O6PdRa2Zr (Fm-3m) / r2SCAN / volume per atom 14.2 A^3/atom
Li5NCl2 (R-3m) / r2SCAN / net magnetization 0.00 Bohr magnetons per atom